When Na₂PdP [Cmcm] is calculated with r²SCAN, the absorption of a small sphere in water (400 to 700 nm) is 16 μm²/μm³ and the absorption of a small sphere in water (700 to 1350 nm) is 9.2 μm²/μm³.
When Zn3Ga2 [R-3m] is calculated with r²SCAN, the absorption of a small sphere in water (400 to 700 nm) is 2.8 μm²/μm³ and the absorption of a small sphere in water (700 to 1350 nm) is 0.77 μm²/μm³.
When Rh₂FeAl [P4/mmm] is calculated with r²SCAN, the absorption of a small sphere in water (400 to 700 nm) is 10 μm²/μm³ and the absorption of a small sphere in water (700 to 1350 nm) is 5.3 μm²/μm³.
We ran r2SCAN+rVV10 on IrVSe4 [Cm] and found that its absorption of a small sphere in water (400 to 700 nm) is 7.8 μm²/μm³ and its absorption of a small sphere in water (700 to 1350 nm) is 2.8 μm²/μm³.
We ran r²SCAN on Li2PtAl2 [R-3m] and found that its absorption of a small sphere in water (400 to 700 nm) is 33 μm²/μm³ and its absorption of a small sphere in water (700 to 1350 nm) is 5.9 μm²/μm³.
When MnGe (manganese monogermanide) [P6/mmm] is calculated with r²SCAN, the absorption of a small sphere in water (400 to 700 nm) is 16 μm²/μm³ and the absorption of a small sphere in water (700 to 1350 nm) is 5.3 μm²/μm³.
We ran r²SCAN on MgHfGa6 [P4/mmm] and found that its absorption of a small sphere in water (400 to 700 nm) is 8.9 μm²/μm³ and its absorption of a small sphere in water (700 to 1350 nm) is 2.2 μm²/μm³.
When Pd₆PtZn₅ [Immm] is calculated with r²SCAN, the absorption of a small sphere in water (400 to 700 nm) is 19 μm²/μm³ and the absorption of a small sphere in water (700 to 1350 nm) is 4.7 μm²/μm³.
When Y2CuZn2 [C2/m] is calculated with r²SCAN, the absorption of a small sphere in water (400 to 700 nm) is 26 μm²/μm³ and the absorption of a small sphere in water (700 to 1350 nm) is 5.2 μm²/μm³.
We ran r²SCAN on Zr₄Ni₂S [C2/m] and found that its absorption of a small sphere in water (400 to 700 nm) is 16 μm²/μm³ and its absorption of a small sphere in water (700 to 1350 nm) is 4.8 μm²/μm³.
We ran r²SCAN on Ni₃CuSi₆ [R3̄m] and found that its absorption of a small sphere in water (400 to 700 nm) is 13 μm²/μm³ and its absorption of a small sphere in water (700 to 1350 nm) is 6.2 μm²/μm³.
We ran r²SCAN on BaMgPt₂In [I4̄m2] and found that its absorption of a small sphere in water (400 to 700 nm) is 23 μm²/μm³ and its absorption of a small sphere in water (700 to 1350 nm) is 7.2 μm²/μm³.